At the BEEF-vdW level, Br2 Cl2 Cs1 Cu2 Tl1 (C2, monoclinic) shows a CBM effective mass of 1.34 m_0.

According to rVV10, F8 Sn2 Zr1 (C2/m, monoclinic) (remark: doubtful) has a CBM effective mass of 1.20 m_0.

At the r2SCAN level, ordered Ge0.5Sn0.5S2 (I-4, tetragonal) shows a CBM effective mass of 0.42 m_0.

At the vdW-DF-C09 level, Mg3 Se2 Te1 (I-4m2, tetragonal) shows a CBM effective mass of 0.19 m_0.